First-principles data

compound  system  method  remark  result
bare silicon (001) wafer surface, 2×1 reconstructed  reaction AsH2C(CH3)3(g) → AsHC(CH3)3* + H* (dissociative adsorption) at neighbouring atoms of two dimers in one row (bare Si and bare Si), 2.36 nm² cell  rev-vdW-DF2//r2SCAN+rVV10  r2SCAN+rVV10 missed its lab check on barriers; the path was followed in a higher electronic state  energy barrier measured from the adsorbed state 0.29 eV; E_TS relative to separated reactants -1.02 eV; energy barrier of the reverse step 1.04 eV
(0001)-oriented α-quartz (SiO2) with 9.7 × 10¹⁴ geminal surface hydroxyls per cm²  etch step (*O)SiF3 + COF2(g) → *OCOF + SiF4(g) (COF2 breaking the last Si-O back bond; once the site has reacted with 1 HF), 1.44 nm² cell  HSE06-D3(BJ)//r2SCAN+rVV10  r2SCAN+rVV10 missed its lab check on barriers  activation energy E_a with respect to the adsorbed reactant state 3.04 eV; TS energy relative to isolated reactants 2.83 eV; E_a,rev (from adsorbed products) 2.84 eV
otherwise H-covered Si(001)-2×1 with rebonded SB steps  reaction SiH4(g) → SiH3* + H* (dissociative adsorption) at two neighbouring rebonded atoms at a step's foot (bare Ge and bare Ge), 4.73 nm² cell  rev-vdW-DF2//r2SCAN+rVV10  r2SCAN+rVV10 missed its lab check on barriers  energy barrier measured from the adsorbed state 0.16 eV; E_TS relative to separated reactants -0.29 eV; energy barrier of the reverse step 1.54 eV
4H-SiC(000-1), with one H on each top C atom  etch step (*Si)3CH + H2O(g) → (*Si)3C(OH) + H2(g) (H2O replacing H), 0.98 nm² cell  HSE06-D3(BJ)//r2SCAN+rVV10 with a ωB97M-V cluster correction  r2SCAN+rVV10 missed its lab check on barriers; a lower path may exist; on the hexagonally stacked one of this polytype's two terraces  activation energy E_a with respect to the adsorbed reactant state 4.84 eV; TS energy relative to isolated reactants 4.69 eV; E_a,rev (from adsorbed products) 3.24 eV; maximum energy increase from any state to any later state along the reaction path, counting desorption 4.84 eV
Ge(001)-(2×1):H surface, apart from the reacting sites  reaction GeCl2(g) → GeCl2* (addition to dangling bonds; the Ge atom bridges the two sites) at the two atoms of one dimer (bare Ge and bare Ge), 2.56 nm² cell  r2SCAN+rVV10  this method missed its lab check on barriers; no saddle was found; the barrier from the intact adsorbed state is unknown  forward barrier from the beginning of the reaction path 0.00 eV
bare anatase TiO2(101)  ligand transfer O* + SOCl2 → O-SOCl* + Cl*, which hands Cl to a top Ti atom (originally bonded to 5 O), 1.55 nm² cell  RPBE//r2SCAN+rVV10  not checked against measurements  energy barrier from the adsorbed state 0.89 eV; transition state energy with respect to the separated reactants 0.97 eV; E_b,rev 1.04 eV; maximum energy climb along the reaction path, from any state to a later one 0.97 eV
Mo(110) with a terrace Cl coverage of 3.6 nm⁻²  etch step *MoCl2 + *Cl → MoCl3(g) (the Mo is an adatom, and takes Cl from the terrace), 1.12 nm² cell  r2SCAN+rVV10  not checked against measurements; a higher saddle may lie on the way; other bonds change too  activation energy barrier 1.21 eV; reverse activation barrier relative to the adsorbed products 0.11 eV
amorphous Si3N4 surface with 4.3 F/nm² and 4.3 NH/nm²  etch step (*N)2SiF2 + HF(g) + HF(g) → (*N)SiF3 + *NH + HF(g) (HF breaking the Si-N back bond, with a second HF as the proton's relay; once the site has reacted with 1 HF), at the Si that starts bonded to F at 1.58, F at 1.58, N at 1.72 and N at 1.74 Å, whose 1.72 Å bond breaks, 1.16 nm² cell  RPBE//r2SCAN+rVV10  r2SCAN+rVV10 missed its lab check on barriers; its edge-sharing tetrahedra may be unusually reactive; one patch of a glass that a learned potential made; one site of one small amorphous model; the saddle covers only part of the step; the surface is metastable, as it has a lower form  activation energy E_a with respect to the adsorbed reactant state 0.86 eV; TS energy relative to isolated reactants 0.49 eV; E_a,rev (from adsorbed products) 1.56 eV
amorphous HfO2 with 6.7 OH/nm²  reaction C4H10O3P* + H2O → BuPO3H2 + OH* at a full inhibitor layer of butylphosphonic acid (bound by BuPO3H2 + OH* → PC4H10O3* + H2O; 3.3 per nm²), 1.19 nm² cell  ωB97M-V//r2SCAN+rVV10  r2SCAN+rVV10 missed its lab check on layers' densities and losses; includes a rearrangement of the surface; one patch of a glass that a learned potential made; the saddle may be that of another motion  reaction barrier from the adsorbed state 0.89 eV
amorphous Al2O3 with an OH density of 7.2 per nm², holding the product of O-H* + WF6 → O-WF5* + HF  reaction WF5* + H2 → WHF4* + HF, 1.11 nm² cell  rev-vdW-DF2//r2SCAN+rVV10  not checked against measurements; one patch of a glass that a learned potential made; the precursor's own reaction is doubtful; the slab has a lower form  reaction barrier from the adsorbed state 1.70 eV; E_TS relative to the separated reactants 1.59 eV; ΔE_r for forming the adsorbed products from the non-interacting reactants 0.77 eV; overall energy change of reaction from isolated reactants to isolated products 1.59 eV; byproduct desorption energy, E_des 0.82 eV
Cu2O(100) with bridging OH at an areal density of 5.6/nm², standing in for copper's native oxide  reaction C6H11* + H2 → C6H12 + H* at a full inhibitor layer of 3-hexyne (bound by hexyne + H* → C6H11*; 2.8 per nm²), 1.43 nm² cell  HSE06-D3(BJ)//r2SCAN+rVV10  r2SCAN+rVV10 missed its lab check on layers' densities and losses; a spin crossing wasn't calculated  reaction barrier from the adsorbed state 2.52 eV; E_TS relative to the separated reactants 2.47 eV